Q: What does optB88-vdW//rev-vdW-DF2 give for the reaction Ni(acac)* → Ni* + acac* on Al-terminated Ni2Al3(10-11) (acac: acetylacetonate) (remark: this method puts whole depositions too far uphill)?
A: The reaction energy (each species adsorbed separately) is -0.10 eV.